DFT results

[HISS] interstitial O atom close to the interface of amorphous HfO2 with single-layer WS2, 0.3 Å into the monolayer WS2 from interface 1, bonded to 3 Hf at charge +1, bonded to 3 Hf at charge -2 (remark: one site in one model; a metastable level in HSE06; its depth differs with its charge; the same calculation in HSE06 missed its lab check): trap level E_t(-1/-2) measured from E_V of the WS2 monolayer = 0.27 eV